Calculated properties

Formula, Symmetry, Case, Method, Remark, Result
Cd₅ZnS₂Se₄, "Cm, no. 8", -, r²SCAN, -, lattice parameter a 15.62 angstrom; length of lattice vector b 4.215 angstrom; unit cell dimension c 10.06 angstrom
SrCaPt₂Al₆, "Amm2, no. 38", -, HSE06, -, longitudinal wave speed c_L in a polycrystal 4.836 km s⁻¹; isotropic aggregate V_S 2.565 km s⁻¹; Debye temperature from elastic constants 313.1 K
Rb₂K₂BeAs₂, -, "film with its surfaces parallel to the (112̄0) planes, thickness: approx. 8 Å, indexing: ordered cell", HSE06, -, calculated VBM–CBM gap 0.7 eV
MnFeCo₃Ni₃, "Pmmm, no. 47", "Mn-site vanadium, 1 out of 4", rMS-RPBEl, doubtful: it includes the strain energy of another functional's geometry, substitutional energy -0.4 eV
Ti₅Ge₂Si, "Fmmm, no. 69", -, r²SCAN, -, lattice parameter a 9.351 angstrom; length of lattice vector b 9.353 angstrom; unit cell dimension c 11.58 angstrom
Y₃RhPd₂Sn₃(101̄0) surface, "P6̄2m, no. 189", film thickness 13.0 Å, HSE06, doubtful: it includes the strain energy of another functional's geometry, surface energy per unit area 1.3 J/m2
Sc2AlSi2, C2/m, -, optB86b-vdW, -, density of electronic states g(E) within roughly 0.4 eV on either side of the Fermi level 0.476 states/eV per atom
Ag₉BS₆, "P1, no. 1", "neutral B-on-S antisite (site 3 of 6), 32-atom supercell", r²SCAN, -, mean outward displacement of first-shell atoms from the defect site -0.242 angstrom; maximum displacement of a host atom from its unrelaxed position 0.797 angstrom